First-principles data

Gd3ScO (Pm-3m) / hybrid DFT (HSE06) / computed energy gap: 0.0 eV